First-principles data

Task: estimate the r2SCAN result for NO<sub>2</sub>SnY in P6<sub>3</sub>cm, no. 185.
Answer: formation energy -2.21 eV/atom

Q: What does r2SCAN+rVV10 give for Zn2KCl5 in P21/m, No. 11?
A: The formation energy is -1.62 eV/atom.

Task: estimate the r2SCAN result for Ir<sub>3</sub>Ni<sub>3</sub>Ti<sub>2</sub> in Pmmm, no. 47.
Answer: formation energy -0.62 eV/atom

Task: estimate the r2SCAN+rVV10 result for C<sub>28</sub>H<sub>18</sub>N<sub>4</sub>O<sub>8</sub>Zn<sub>2</sub> in P-1, no. 2.
Answer: formation energy -0.30 eV/atom

Q: What does r2SCAN+U+rVV10 give for Cl<sub>8</sub>K<sub>2</sub>Mn<sub>3</sub> in R-3m, no. 166?
A: The formation energy is -1.82 eV/atom.

Q: What does r2SCAN give for DyAu2In in Fm-3m?
A: The formation energy is -0.80 eV/atom.

Task: estimate the r2SCAN result for In2SnS4 in Pnma.
Answer: formation energy -0.67 eV/atom

Task: estimate the r2SCAN+rVV10 result for SmPrK2S4 in P2/m, No. 10.
Answer: formation energy -2.15 eV/atom

Task: estimate the r2SCAN result for BRh<sub>3</sub>Sn in R-3m, no. 166.
Answer: formation energy -0.41 eV/atom

Q: What does r2SCAN+rVV10 give for Po<sub>6</sub>Tl<sub>2</sub>U<sub>3</sub> in C2/m, no. 12?
A: The formation energy is -0.59 eV/atom.

Task: estimate the r2SCAN result for ordered Zr<sub>0.5</sub>Ti<sub>0.5</sub>Fe<sub>2</sub> in P-3m1, no. 164.
Answer: formation energy -0.20 eV/atom

Task: estimate the r2SCAN result for CaAgScS3 in Cmcm.
Answer: formation energy -1.65 eV/atom

Q: What does r2SCAN give for Cr<sub>4</sub>InNaS<sub>8</sub> in F-43m, no. 216?
A: The formation energy is -1.05 eV/atom.

Task: estimate the r2SCAN+U result for CaCoF<sub>6</sub>Na<sub>2</sub> in P2<sub>1</sub>/c, no. 14.
Answer: formation energy -3.15 eV/atom

Task: estimate the r2SCAN result for Au<sub>2</sub>Sn<sub>2</sub>Sr in P4/nmm, no. 129.
Answer: formation energy -0.59 eV/atom

Q: What does r2SCAN+rVV10 give for In<sub>3</sub>Pm<sub>2</sub>Se<sub>6</sub>Tb in C2/m, no. 12?
A: The formation energy is -1.49 eV/atom.

Task: estimate the r2SCAN+rVV10 result for BiRb<sub>2</sub>Te<sub>4</sub>Y in P2/m, no. 10.
Answer: formation energy -1.19 eV/atom

Q: What does r2SCAN+rVV10 give for Ba<sub>3</sub>Ge<sub>2</sub>Sb<sub>2</sub> in Immm, no. 71?
A: The formation energy is -0.85 eV/atom.

Q: What does r2SCAN give for Co<sub>3</sub>NiSc<sub>2</sub> in P6<sub>3</sub>/mmc, no. 194?
A: The formation energy is -0.34 eV/atom.

Q: What does r2SCAN give for PdAg4 in C2/m?
A: The formation energy is -0.03 eV/atom.

Task: estimate the r2SCAN result for Hf<sub>5</sub>Ru<sub>6</sub>Sn in Immm, no. 71.
Answer: formation energy -0.80 eV/atom

Task: estimate the r2SCAN result for BiO<sub>9</sub>P<sub>3</sub> in C222<sub>1</sub>, no. 20.
Answer: formation energy -2.16 eV/atom

Task: estimate the r2SCAN result for AsCCuNa<sub>2</sub>O<sub>7</sub> in P2<sub>1</sub>/m, no. 11.
Answer: formation energy -1.47 eV/atom

Q: What does r2SCAN give for V2Al5Ge5 in Cmcm?
A: The formation energy is -0.15 eV/atom.